Cd4SeTe3 (Pm) (-1.5% biaxial strain in the (001) plane, other dimensions held) was studied in DFT-HSE06, where its calculated band gap equals 1.4 eV.
Within TPSSh, cubic RhMgLiH6 (#216) is found to have a calculated band gap of 3.7 eV.